DFT results

## TiCu2Al(10-10) surface (P63/mmc, No. 194), 7.1 Å film
HSE06 hybrid DFT results
electronic density of states near the Fermi level (within about 0.2 eV): 0.394 states/eV per atom

## BaRhB (P4/nmm, No. 129)
r²SCAN+SOC results
electronic density of states near the Fermi level (within about 0.2 eV): 0.513 states/eV per atom